Simulation summary

At the r2SCAN+rVV10 level, CdHg$_2$Rb$_2$Se$_4$ (space group C2/m, no. 12) shows an unsigned quadrupole coupling constant (QCC) of Hg of 211 MHz and a highest nuclear quadrupole resonance frequency of mercury of 111 MHz.
According to r2SCAN, Ga$_3$Ir$_2$Sc$_2$ (space group C2/m, no. 12) has an unsigned quadrupole coupling constant (QCC) of Ir of 294 MHz and a highest nuclear quadrupole resonance frequency of iridium of 162 MHz.
At the r2SCAN level, Pd$_3$IrSr$_2$As$_4$ (space group P$\bar{4}$m2, no. 115) shows an unsigned quadrupole coupling constant (QCC) of Ir of 109 MHz and a highest nuclear quadrupole resonance frequency of iridium of 54.4 MHz.
At the r2SCAN level, AlLa$_2$Ca (space group P4/mmm, no. 123) shows an unsigned quadrupole coupling constant (QCC) of La of 31.5 MHz, a highest nuclear quadrupole resonance frequency of lanthanum of 6.59 MHz and an aluminum electric field gradient (EFG) asymmetry parameter of 0.04.
At the r2SCAN level, PbAu$_2$Rb$_2$ (space group C2/c, no. 15) shows an unsigned quadrupole coupling constant (QCC) of Au of 334 MHz and a highest nuclear quadrupole resonance frequency of gold of 175 MHz.
According to r2SCAN, AuIr$_3$La$_2$Sb$_4$ (space group P$\bar{4}$m2, no. 115) has an unsigned quadrupole coupling constant (QCC) of Au of 130 MHz and a highest nuclear quadrupole resonance frequency of gold of 64.8 MHz.
According to r2SCAN, Pt$_3$IrSr$_2$As$_4$ (space group P$\bar{4}$m2, no. 115) has an unsigned quadrupole coupling constant (QCC) of Ir of 159 MHz and a highest nuclear quadrupole resonance frequency of iridium of 79.6 MHz.
At the r2SCAN level, Hg$_2$Mg (space group I4/mmm, no. 139) shows an unsigned quadrupole coupling constant (QCC) of Hg of 170 MHz and a highest nuclear quadrupole resonance frequency of mercury of 85.1 MHz.
At the r2SCAN level, VMnLi$_2$Se$_4$ (space group P2/m, no. 10) shows an unsigned quadrupole coupling constant (QCC) of V of 5.72 MHz and a highest nuclear quadrupole resonance frequency of vanadium of 1.18 MHz.
According to r2SCAN, Al$_2$AuSc$_2$ (space group P4/mbm, no. 127) has an unsigned quadrupole coupling constant (QCC) of Au of 93.8 MHz and a highest nuclear quadrupole resonance frequency of gold of 46.9 MHz.
At the r2SCAN level, Pd$_3$IrLa$_2$Ge$_4$ (space group P$\bar{4}$m2, no. 115) shows an unsigned quadrupole coupling constant (QCC) of Ir of 174 MHz and a highest nuclear quadrupole resonance frequency of iridium of 87.0 MHz.
At the r2SCAN level, AlAuV$_2$ (space group P4/mmm, no. 123) shows an unsigned quadrupole coupling constant (QCC) of Au of 409 MHz and a highest nuclear quadrupole resonance frequency of gold of 205 MHz.
According to r2SCAN+rVV10, AuBa$_6$N (space group P$\bar{3}$1m, no. 162) has an unsigned quadrupole coupling constant (QCC) of Au of 334 MHz and a highest nuclear quadrupole resonance frequency of gold of 167 MHz.
According to r2SCAN, Al$_6$AuSr$_2$Si$_4$ (space group R$\bar{3}$m, no. 166) has an unsigned quadrupole coupling constant (QCC) of Au of 91.8 MHz and a highest nuclear quadrupole resonance frequency of gold of 45.9 MHz.
According to r2SCAN+rVV10, NaHgPaCl6 (space group P-31c) has an unsigned quadrupole coupling constant (QCC) of Hg of 16.6 MHz and a highest nuclear quadrupole resonance frequency of mercury of 8.31 MHz.
At the r2SCAN level, Y3PdZn (space group Fmmm) shows an unsigned quadrupole coupling constant (QCC) of Zn of 0.467 MHz and a highest nuclear quadrupole resonance frequency of zinc of 0.124 MHz.